Calculated properties

compound, symmetry, system, theory, remark, result, measured
(010)-oriented HfTiSe₄ surface, Pc, 12.9 Å thick film, WC, -, ionization energy 5.7 eV, -
HfTi₃S₄O₄, Cmmm, -, DFT-PBE, -, density 4.719 g/cm³; mean distance to the nearest neighbour 2.141 Å; lattice constant a 6.694 Å; lattice constant b 8.645 Å; lattice constant c 6.254 Å; mean distance from O to its 3 nearest neighbours 2.033 Å, -
In2Ga4PSbAs4, Pm, -, RPBE, doubtful: it includes the strain energy of another functional's geometry, energy of mixing from In2Ga4PAs5 and In2Ga4PSb5 in the Pm structure 11.57 meV/atom, -
Sr₂CaF₆, P-3m1, "neutral interstitial Cu atom (Cuᵢ), 36-atom supercell, referenced to the pure elements", PET-OMat-S+D3(BJ) (machine-learned potential), -, defect formation energy 4.9 eV, -
(110)-oriented AlAs surface, -, 4.0 Å thick film, r2SCAN+D3(BJ), -, ionization energy 5.9 eV, AlAs (F-43m): ionisation energy 6 eV
(001)-oriented C49 HfSi₂ surface, Cmcm, 9.1 Å thick film, DFT-PBE, -, density of states within about 0.2 eV of the Fermi level 0.341 states/eV per atom, -
WMoSe₄, P-6m2, "Bi on the Se site (Bi(Se)) (next to 3 W), substituted fraction x = 1/16", DFT-r2SCAN, "doubtful: the moment doesn't fit the electron count, so bands are partly filled on this k-mesh", net spin moment of the cell 0.857 μB; largest spin moment on one atom 0.090 μB, -
Cu2Sb-type MnAlGe, P4/nmm, "(100) surface, 9.6 Å film", DFT (LDA), doubtful: it includes the strain energy of another functional's geometry, surface energy 1.7 J/m2, -
GeSi₃O₈, C2/m, "N on the O site (N(O)) (site 1 of 3), with 4.17% nitrogen", DFT-PBEsol, -, net spin moment of the cell 1 μB; largest spin moment on one atom 0.527 μB, -
(11-20)-oriented CoRhAl₄ surface, R-3m, 8.1 Å thick film, WC, doubtful: it includes the strain energy of another functional's geometry, surface energy 1.6 J/m2, -
BiSbSe3, R3m, "sheet, 3 layers", DFT-HSE06, doubtful, electron affinity 5.1 eV, -
InSbSeTe₂, R3m, "2D form, 2-layer-thick film", PBE+D3(BJ), -, mean distance to the nearest neighbour 2.917 Å; height between the outermost atoms 16.34 Å; mean spacing of the layers 9.400 Å, -